Calculated properties

Calculations on the (01-11) surface of Be2MgN2 (P-3m1) with r2SCAN yield a surface energy σ of 1.2 J/m².
Calculations on LiAlGeSiN4 (I-4) with G0W0 with spin-orbit coupling yield a calculated bandgap energy of 5.6 eV.
Calculations on Ca2Si3O8 (P21/c) with r2SCAN yield a hole self-trapping energy of 1.29 eV, an ε_STH − ε_VBM of 3.07 eV and a STH level depth on oxygen of 3.07 eV.
Calculations on V2AgKF12 (R-3) with r2SCAN yield a calculated bandgap energy of 1.8 eV.